DFT results

| compound | space group | functional | V/N [Å³ per atom] |
|---|---|---|---|
| RbCoO2 | R-3m | DFT (PBE) | 12.3 |
| TiNbCu | P4/nmm | DFT (r2SCAN) | 15.4 |
| Mn2GeRuO6 | R3 | r²SCAN+U | 10.7 |
| SrTi2N2Br4 | P21/m | r²SCAN+rVV10 | 23.7 |